vdW-DF2 predicts that SiH2(NHtBu)2 adsorbed on bare Ta(110) (non-dissociative adsorption, θ = 0.81 nm⁻²) (remark: at best metastable, as a reacted form is lower in r2SCAN+rVV10) has a shortest adsorbate–surface Si–Ta distance of 2.66 Å.